Cr2AsSb in P-6m2, hexagonal, (11-20) surface plane, slab thickness = 5.7 Å
functional: DFT (PBE)
density of electronic states g(E) within roughly 0.2 eV on either side of the Fermi level: 0.556 states/eV per atom
spin polarization near the Fermi level: 55.47 %
maximum atom-resolved spin moment: 3.263 μB

CoB in Pnma, (010) surface, 4.6 Å film
functional: DFT (PBEsol)
remark: doubtful
density of electronic states g(E) within roughly 0.2 eV on either side of the Fermi level: 0.461 states/eV per atom

ZrTiC2 in Pmmn, orthorhombic, (010) surface plane, slab thickness = 9.0 Å
functional: r2SCAN meta-GGA
density of electronic states g(E) within roughly 0.2 eV on either side of the Fermi level: 0.140 states/eV per atom

Hf, (10-10) film, about 11 Å thick
functional: DFT (PBE)
density of electronic states g(E) within roughly 0.2 eV on either side of the Fermi level: 1.259 states/eV per atom

WCrN2 in I4mm, tetragonal
functional: AM05
density of electronic states g(E) within roughly 0.2 eV on either side of the Fermi level: 0.587 states/eV per atom
avg. Fermi velocity v_F: 3.538 10⁵ m/s

TaPtSi2 in Pmn21, orthorhombic, (100) surface plane, slab thickness = 3.5 Å
functional: DFT (PBE)
density of electronic states g(E) within roughly 0.2 eV on either side of the Fermi level: 0.838 states/eV per atom

WTiC2 in R-3m
functional: RPBE
density of electronic states g(E) within roughly 0.2 eV on either side of the Fermi level: 0.306 states/eV per atom
avg. Fermi velocity v_F: 6.068 10⁵ m/s

PdTiMoS6 in Cm, monoclinic, 2D sheet, 3-layer
functional: PBE+D3(BJ)
density of electronic states g(E) within roughly 0.2 eV on either side of the Fermi level: 0.223 states/eV per atom